Simulation summary

Q: What does HSE06 hybrid DFT give for rhombohedral TiSnO3 (R3m, no. 160)?
A: The assured hole density-of-states effective mass (HSE06) is 2.31 m_0.

Task: estimate the HSE06 hybrid DFT result for InP (indium phosphide).
Answer: assured hole density-of-states effective mass (HSE06) 0.88 m_0